Task: estimate the DFT-PBEsol result for wurtz-stannite GaCd₂AgSe₄.
Answer: ΔE_f -0.49 eV per atom

Q: What does DFT-r2SCAN give for Rh₃Ru [Pm-3m]?
A: The ΔE_f is 0.04 eV per atom.

Task: estimate the DFT (LDA) result for Al5AsSb4 [Cm].
Answer: ΔE_f -0.24 eV per atom

Q: What does DFT-HSE06 give for BNbO4 [F-43m]?
A: The ΔE_f is -2.65 eV per atom.